Calculated properties

cubic SrZrO3 (space group Pm-3m) by DFT (r2SCAN) -> lattice constant a 4.150 Å, density 5.268 g/cm³, mean distance to the nearest neighbour 2.247 Å; vs experiment: a = 4.154 Å (cubic perovskite), density = 5.48 g/cm³ (cubic, theoretical density)
intermetallic Ni3Fe (space group R-3m), -2% (0001) biaxial strain by DFT (PBEsol) -> lattice constant a 2.412 Å, lattice constant c 24.43 Å, density 9.390 g/cm³, mean distance to the nearest neighbour 2.412 Å, shortest distance from Fe to its first shell of neighbours 2.412 Å, longest distance from Fe to its first shell of neighbours 2.465 Å